DFT results

| crystal | symmetry | system | functional | interatomic distance for the most elongated Cu–Cu neighbor pair under 0% tensile strain [Å] | interatomic distance for the most elongated Cu–Cu neighbor pair under 1% tensile strain [Å] | interatomic distance for the most elongated Cu–Cu neighbor pair under 2.5% tensile strain [Å] | interatomic distance for the most elongated Cu–Cu neighbor pair under 3.8% tensile strain [Å] | interatomic distance for the most elongated Cu–Cu neighbor pair under 4.4% tensile strain [Å] | interatomic distance for the most elongated Cu–Cu neighbor pair under 5% tensile strain [Å] |
|---|---|---|---|---|---|---|---|---|---|
| Cu | Fm-3m | periodically ordered alloy containing 1 La_Cu per 16 Cu lattice sites, neutral Cu15La cell with Im-3m symmetry, [110] tension, lateral contraction and shears free to relax | r2SCAN | 2.790 | 2.833 | 2.895 | 2.947 | 2.973 | 3.000 |